1. LaScTa2O8 (C2), -3% biaxial strain in the (100) plane: DFT (r2SCAN) (remark: without LO-TO splitting) ω_max(Γ) 830 cm⁻¹
2. tetragonal SiGe9 (I-4m2, #119), +0.8% uniaxial deformation along [110]: DFT (LDA) (remark: without LO-TO splitting) ω_max(Γ) 399 cm⁻¹
3. orthorhombic SnGe5 (Imm2, #44), +1.5% equibiaxial strain in (010): DFT (r2SCAN) (remark: without LO-TO splitting) ω_max(Γ) 278 cm⁻¹
4. orthorhombic Zr3Co4Ge4 (Immm, #71), ε_biax = -2.4% in the (001) plane, all other strains zero: PET-OMat-S (machine-learned potential) (remark: without LO-TO splitting) ω_max(Γ) 328 cm⁻¹
5. monoclinic Mg2SrWO6 (C2/m, #12): DFT (r2SCAN) (remark: without LO-TO splitting) ω_max(Γ) 861 cm⁻¹
6. L12 MnNi3, -2% uniaxial deformation along [001]: HISS (remark: doubtful: the run may have ended in a false, metastable or unconverged electronic or spin state; without LO-TO splitting) ω_max(Γ) 305 cm⁻¹
7. Ti3Cu4 (I4/mmm), +2% biaxial strain in the (001) plane: DFT (PBEsol) (remark: without LO-TO splitting) ω_max(Γ) 315 cm⁻¹
8. rhombohedral Ge5SSe2Te2 (R-3m, #166): DFT (PBEsol) (remark: without LO-TO splitting) ω_max(Γ) 218 cm⁻¹
9. monoclinic CsPdBr3 (C2/m, #12): DFT (PBEsol) (remark: without LO-TO splitting) ω_max(Γ) 267 cm⁻¹
10. orthorhombic Ag2CdSiS4 (Pmn2_1, #31), -0.8% equibiaxial strain in (010): DFT (r2SCAN) (remark: without LO-TO splitting) ω_max(Γ) 523 cm⁻¹
11. rhombohedral PbSnO3 (lead metastannate) (R-3, #148): DFT (PBEsol) (remark: without LO-TO splitting) ω_max(Γ) 610 cm⁻¹
12. Sn3Ge2Pb (I-4m2): DFT (PBEsol) (remark: without LO-TO splitting) ω_max(Γ) 209 cm⁻¹
13. VW (Fd-3m): hybrid DFT (HSE06) (remark: without LO-TO splitting) ω_max(Γ) 300 cm⁻¹
14. rhombohedral La3Au3SbAs2H3 (R3, #146): PET-OMAD-S (machine-learned potential) (remark: without LO-TO splitting) ω_max(Γ) 1342 cm⁻¹
15. rhombohedral LuInSe2 (R3m, #160): PET-OMat-S (machine-learned potential) (remark: without LO-TO splitting) ω_max(Γ) 158 cm⁻¹
16. Ba2AuP (R-3m): hybrid DFT (HSE06) (remark: without LO-TO splitting) ω_max(Γ) 201 cm⁻¹